Simulation summary

Ba2C2Cl (C2/c) by DFT-LDA (remark: doubtful: it includes the strain energy of another functional's geometry) → formation energy per atom -0.79 eV per atom
Ba4SO3 (P-43m) by DFT (PBEsol) → formation energy per atom -2.30 eV per atom
AgCuGa2Se4 (Amm2) by optB88-vdW (remark: doubtful: it includes the strain energy of another functional's geometry) → formation energy per atom -0.41 eV per atom
Tl<sub>5</sub>BiSe<sub>4</sub> (C2/m, #12) by r2SCAN meta-GGA (remark: doubtful: it includes the strain energy of another functional's geometry) → formation energy per atom -0.44 eV per atom